- ZrTiVN3 (P3m1, no. 156), -4.5% biaxial strain in the (11-20) plane: r²SCAN strain normal to the (11-20) plane 4.348 %
- CoPtNi (P3m1, no. 156), +3% biaxial strain in the (11-20) plane: GGA-PBEsol strain normal to the (11-20) plane -1.734 %
- In3Ga3P2As4 (P3m1, no. 156), +0.8% biaxial strain in the (11-20) plane: r²SCAN strain normal to the (11-20) plane -0.475 %
- SrTiV2O8 (P-3m1, no. 164), +2.4% biaxial strain in the (11-20) plane: HSE strain normal to the (11-20) plane -1.710 %
- ZnS (P3m1), -1.6% biaxial strain in the (11-20) plane: r²SCAN strain normal to the (11-20) plane 1.300 %
- Pd2Si (P-62m, no. 189), -1% biaxial strain in the (11-20) plane: r²SCAN strain normal to the (11-20) plane 1.471 %
- ordered Cd0.625Hg0.375S (P3m1, no. 156), +0.8% biaxial strain in the (11-20) plane: r²SCAN strain normal to the (11-20) plane -0.917 %
- ordered Na0.8Li0.2I (R-3m, no. 166), -1% biaxial strain in the (11-20) plane: HSE strain normal to the (11-20) plane 0.897 %
- Mg3Y3Au2Cu (P-62m, no. 189), +1.2% biaxial strain in the (11-20) plane: r²SCAN strain normal to the (11-20) plane -1.278 %
- InAlWO6 (P-31c), -1.2% biaxial strain in the (11-20) plane: r²SCAN strain normal to the (11-20) plane 0.907 %
- MgCoNi3O8 (R-3m, no. 166), +3% biaxial strain in the (11-20) plane: r²SCAN strain normal to the (11-20) plane -1.300 %
- NbAu2 (P6/mmm, no. 191), -4.5% biaxial strain in the (11-20) plane: r²SCAN strain normal to the (11-20) plane 3.573 %
- VWZn (P3m1), +2% biaxial strain in the (11-20) plane: r²SCAN strain normal to the (11-20) plane -1.649 %
- TaNbRuCo3 (R3m, no. 160), +0.8% biaxial strain in the (11-20) plane: GGA-PBEsol strain normal to the (11-20) plane -0.608 %
- A-La2O3, -1% biaxial strain in the (11-20) plane: GGA-PBEsol strain normal to the (11-20) plane 1.023 %
- SnCd3STe3 (P3m1), -1.6% biaxial strain in the (11-20) plane: HSE strain normal to the (11-20) plane 1.679 %
- Sc2Pd4ZnIn (R-3m), -0.75% biaxial strain in the (11-20) plane: r²SCAN strain normal to the (11-20) plane 0.736 %
- SrNiO3 (P63mc, no. 186), -0.75% biaxial strain in the (11-20) plane: HSE strain normal to the (11-20) plane 0.300 %
- AlSiSb (P3m1, no. 156), +1.5% biaxial strain in the (11-20) plane: r²SCAN strain normal to the (11-20) plane -0.791 %
- Pd2Co3Ni2 (R3m, no. 160), -2% biaxial strain in the (11-20) plane: GGA-PBEsol strain normal to the (11-20) plane 1.714 %